1. VHfTaO6 (P4_2nm, no. 102): WC density of states N(E) averaged over approximately EF ± 0.4 eV 0.372 states/eV per atom, DOS spin polarization near EF 99.99 %, maximum local spin moment 1.764 Bohr magnetons